{"compound": "Co4 Mg1 Zr3", "space_group": "R-3m", "method": "r2SCAN + spin-orbit coupling", "μ₀H_K [T]": 1.0}
{"compound": "Co1 Fe3", "space_group": "Imma", "method": "r2SCAN + spin-orbit coupling", "μ₀H_K [T]": 0.18}